First-principles data

Crystal, Space group, Case, Theory, Result
ZnPt2CaSi, P4/nmm, "neutral Zn monovacancy (VZn), 30-atom supercell", HSE, DOS within ~0.4 eV of E_F 0.371 states/eV per atom
(100) Al2Pt2Ba surface, P4/nmm, thickness t = 4.4 Å, HSE, DOS within ~0.2 eV of E_F 0.323 states/eV per atom